Simulation summary

| crystal | symmetry | functional | ε∞ | optical index n | birefringence Δn | below-bandgap Fresnel reflectance | electronic polarizability [Å³ per formula unit] | observed |
|---|---|---|---|---|---|---|---|---|
| HfS2 | R-3m | HSE06 hybrid DFT | 6.65 | 2.58 | 0.736 | 0.195 | 10.7 | HfS2 (CdI2 type, P-3m1): electronic permittivity 5.3 (in the basal plane, 298 K, infrared reflectance); HfS2 (P-3m1): refractive index 2.49 |